Ba2Au3Sn4As (P-4m2), neutral Ba vacancy, 30-atom cell, from the pure elements by PET-MAD-S 1.6 (machine-learned potential) → formation energy 3.54 eV
TaWMo$_{2}$S$_{8}$ (tantalum tungsten molybdenum sulfide) (No. 6), neutral Mo-on-S antisite (Mo$_{\mathrm{S}}$) (site 5 of 8), 24-atom cell, μ$_{i}$ = μ$_{i}$(pure element) by HSE (remark: doubtful: it includes the strain energy of another functional's geometry) → formation energy 4.44 eV
intermetallic La$_{3}$Rh$_{2}$In$_{3}$ (No. 157), Hg incorporated on the In sublattice (Hg$_{\mathrm{In}}$), substituted fraction x = 1/9 by GGA-PBEsol → substitution energy -0.09 eV
(100) Sn$_{2}$Ge$_{3}$C surface (No. 44), d$_{slab}$ = 9.7 Å by MS0 → ionization energy 4.53 eV